First-principles data

We ran r²SCAN on SrMg3Ag2 in C2/m, #12 and found that its density of states at the Fermi level is 0.42 per eV per atom.
We ran r2SCAN+rVV10 on Ba7InSb2O2 in I4/mmm, #139 and found that its density of states at the Fermi level is 0.12 per eV per atom.
When C40 NbGe2 is calculated with r²SCAN, the density of states at the Fermi level is 0.47 per eV per atom.
When Sc3Co7Ni2 in R-3m, #166 is calculated with r²SCAN, the density of states at the Fermi level is 0.91 per eV per atom.
When CuAgAu6 in P4/mmm, #123 is calculated with r²SCAN, the density of states at the Fermi level is 0.28 per eV per atom.
We ran r²SCAN on ScFe2GeC in Cmcm, #63 and found that its density of states at the Fermi level is 0.32 per eV per atom.
We ran r²SCAN on MoAl3 in C2/m and found that its density of states at the Fermi level is 0.025 per eV per atom.
We ran r²SCAN on Fe3Ga in Pm-3n, #223 and found that its density of states at the Fermi level is 0.54 per eV per atom.